With PBEsol+U, we obtain for monoclinic scandium gold vanadium oxide ScAuV₂O₇ (C2) (remark: doubtful) a hole mass (harmonic mean over directions) of 2.098 m_e.
Calculations on rhombohedral Nb₆V intermetallic (R-3) (+0.75% biaxial strain parallel to (0001)) with MACE-MPA-0 (machine-learned potential) yield a volume of 18 Å³ per atom.
Calculations on trigonal potassium iron aluminum hydride KFeAlH₆ (P312) (at the lattice parameters of KOsAlH₆) with evGW0@PBEsol yield a theoretical band gap of 2.2 eV.
With DFT-PBEsol, we obtain for cubic iridium bismuth sulfide IrBiS (P2₁3) (uniaxial [001] strain of -3.6%) (remark: doubtful) a hole mass (harmonic mean over directions) of 0.398 m_e.